Calculated properties

AM05 run on ScCu5Au4 (space group C2/m) (remark: doubtful: it includes the strain energy of another functional's geometry) finished: ΔH_f = -0.2 eV per atom
vdW-DF2 run on SiSe3 (space group P21/m) finished: near-Fermi-level density of states (DOS, window half-width ≈ 0.2 eV) = 0.260 states/eV per atom
r²SCAN run on Mg4Ag4Bi3Sb (space group I4mm, no. 107) finished: C33 = 79.40 GPa, C44 = 14.29 GPa, Voigt-Reuss-Hill Poisson ratio ν_VRH = 0.384, polycrystalline longitudinal sound velocity = 3.121 km/s, isotropic aggregate V_S = 1.355 km/s, Debye temperature (elastic) = 159.7 K
HSE06+D3 run on LiH3N3C3Se3Cl (space group R3m, no. 160), at p = 2 GPa finished: calculated E_g^dir = 2.231 eV
r²SCAN run on Bi4SSe5 (space group C2/m, no. 12) finished: volume per atom = 31 Å³ per atom
HSE06+D3 run on Zr2TiS3Se3 (space group R3), -1% uniaxial strain along [11-20] finished: cell parameter a = 6.292 angstrom, unit cell dimension c = 18.35 angstrom, ρ = 4.489 g/cc, average nearest-neighbor distance = 2.499 angstrom, distance from sulfur to the closest atom in its first coordination shell = 2.440 angstrom, largest S–ligand distance in the first coordination shell = 2.536 angstrom
MS0 run on SnGe2C2 (space group Imm2, no. 44) finished: calculated E_gap = 0.0 eV
GGA-PBEsol run on HfNb2MoAs4 (space group Pmm2, no. 25), in the TaNb2MoAs4 lattice (remark: doubtful: the average over energy may be far from the value at the Fermi level itself, and can even change the other way) finished: near-Fermi-level density of states (DOS, window half-width ≈ 0.2 eV) = 0.282 states/eV per atom
GGA-PBEsol run on U2Pt2Sn (space group P4/mbm), +1.5% shear strain between [100] and [001] finished: near-Fermi-level density of states (DOS, window half-width ≈ 0.2 eV) = 2.701 states/eV per atom, degree of spin polarisation around E_F = 74.87 %, largest local magnetic moment (spin contribution) = 1.622 μ_B, ΔE vs. the undeformed cell = 0.568 meV per atom, stress in shear = 0.583 GPa
M11-L run on TaNb3Co4P4 (space group Pm, no. 6) finished: near-Fermi-level density of states (DOS, window half-width ≈ 0.4 eV) = 0.652 states/eV per atom
r²SCAN run on Mg2SnHgSe4 (space group C2/m, no. 12) finished: mean Hg-site bond distance (CN = 6) = 2.928 angstrom
HSE run on TiW6Al (space group R-3m, no. 166) finished: bulk modulus = 267 GPa
vdW-DF-C09 run on GeSiC (space group I-4m2, no. 119) finished: near-Fermi-level density of states (DOS, window half-width ≈ 0.2 eV) = 0.147 states/eV per atom
MACE-MPA-0 (machine-learned potential) run on LaSc3O6 (space group R-3) finished: polycrystalline shear modulus in the Voigt-Reuss-Hill approximation = 59.77 GPa, Hill-averaged Young's modulus = 153.6 GPa, C11 = 254.2 GPa, C12 = 109.3 GPa, C13 = 52.65 GPa, C33 = 172.7 GPa
r²SCAN run on Sr4MgS5 (space group I4/mmm, no. 139) finished: ρ = 3.426 g/cc, average nearest-neighbor distance = 2.832 angstrom, cell parameter a = 4.209 angstrom, unit cell dimension c = 29.27 angstrom, mean Mg-site bond distance (CN = 6) = 2.875 angstrom
PET-OMat-S (machine-learned potential) run on CoPt3Al12 (space group P4/mmm, no. 123) finished: C44 = 23.70 GPa, Voigt-Reuss-Hill Poisson ratio ν_VRH = 0.379, polycrystalline longitudinal sound velocity = 5.200 km/s, isotropic aggregate V_S = 2.293 km/s, Debye temperature (elastic) = 314.4 K